According to DFT-r2SCAN, In$_8$AsPSb$_6$ (space group #44) (-0.75% uniaxial strain along [100]) has a cell parameter a of 9.006 Å, a b lattice parameter of 9.089 Å, a c lattice constant of 12.90 Å, a crystal density of 5.518 g/cc, a mean nearest-neighbour (NN) spacing of 2.721 Å and a shortest bond length from Sb to its first coordination sphere of 2.786 Å.

At the PBEsol0 level, Cd$_4$Pb$_2$S$_3$Se$_3$ (space group #156) shows a calculated min. direct gap of 2.693 eV.